Calculated properties

Calculations on single Pb atom on suspended single-layer 1H-MoSe2 with one V_Se in the top face (where it lands from below) with r2SCAN+rVV10 yield a Q_B(Pb) of 0.61 e, a Hirshfeld spin moment of Pb of 0.72 μB, a total spin magnetic moment of 0 μB and a shortest Pb–Se distance d_min of 2.83 Å.